DFT results

rev-vdW-DF2 predicts that the band of the antisymmetric Hf-O stretch of O bonded to three Hf and Mo (mixed with the Mo-O stretch of OH bonded to Hf and Mo; the 3rd highest in wavenumber of 3 such; one mode per cell) at the reacting site after the step O-MoF5* + H2O → O-MoF4(OH)* + HF (earlier: MoF6 binds at O-H and loses F as HF) on hydroxylated monoclinic HfO2(-111), with 2.3 terminal OH and 2.3 bridging OH per nm² (1.3 nm² cell) (remark: not checked against measurements; other bonds also changed, which the equation doesn't show; the product may have lower forms; less sure, as it couples to atoms that were held) has an IR intensity per cell with the field normal to the surface of 16 km/mol.
PBEsol predicts that randomly distributed substitutional F on Cu sites in AlCu [C2/m, #12] (6.0 per 100 lattice sites, or 12% of the Cu sites) (remark: many defects may have changed form on relaxing) has a ρ of 5.12 g/cm³ and a (V − V_perfect)/V_perfect at equal number of lattice sites (uncertainty ≥ 0.5 pp) of 1.0 %.
ωB97X-D3(BJ) predicts that gas-phase protolytic ligand exchange between GaF3 and CH3CH(CH3)OH forming Ga(CH3CH(CH3)O)F2 and HF has a S(products) − S(reactants) at 298 K and 1 bar of -26.5 J/(mol K) and a ΔZPE of reaction of -5.9 kJ/mol.
RPBE//rev-vdW-DF2 gives CH3O* on dmbd-precovered Ru(0001) (1.3 dmbd/nm²) (1.59 nm² cell, dmbd: 2,3-dimethylbutadiene) (remark: the same calculation in rev-vdW-DF2 missed its lab check on clean surfaces; the clean surface's cell may differ in width) a weakening of adsorption relative to the clean surface (positive if weaker) of 0.10 eV.
rev-vdW-DF2 predicts that the band of the torsion of CH3 bonded to Al (one mode per cell) at the reacting site after the step O-SiMe3* + Al2Me6 → O-Al2Me5* + SiMe4 (earlier: SiMe3(NMe2) binds at O-H and loses NMe2 as HNMe2) on hydroxylated α-Al2O3(0001), with 15.3 bridging OH per nm² (1.4 nm² cell) (remark: such values missed their lab check in r2SCAN+rVV10; the product may have lower forms; less sure, as it couples to atoms that were held) has a vibrational frequency in the harmonic approximation of 298 cm^-1.
HSE06 gives Pd on Si's site in β-Si3N4 [P63/m] (charge -3, spin 1/2, about C1 symmetry, nucleus: N with 3 Si at 1.68 to 2.12 Å and 1 Pd at 2.06 Å, 2.06 Å from the atom with the most spin) a spin-up minus spin-down p occupation in the atom's PAW sphere of 0.013 electrons.
DD-r2SCAN + one-dimensional multiphonon theory with HSE06 coupling predicts that the Si_As-V_Ga complex in gallium monoarsenide (net spin 0 μB at charge -2 and 1 μB at charge -3) (remark: the pair isn't bound at some charges; other routes probably dominate; such values missed their lab check badly, and real capture can be far faster) has a direct nonradiative multiphonon electron capture cross section at T = 300 K, initial charge state -2 of 8.7e-20 cm².
PW6B95-D3(BJ)//ωB97X-D3(BJ) predicts that the gas-phase ligand exchange Rh(EtCp)(chd) + AlH3 → RhH(chd) + AlH2(EtCp) (chd: 1,3-cyclohexadiene) (remark: not checked against measurements) has an enthalpy of the singlet transition state for step 1 of 2 relative to the separated reactants at 298 K of 3.2 kJ/mol.